DFT results

| formula | symmetry | method | surface energy σ [J m-2] |
|---|---|---|---|
| Tl2Hf5N3(01-15) slab | R-3m, no. 166 | r2SCAN | 1.46 |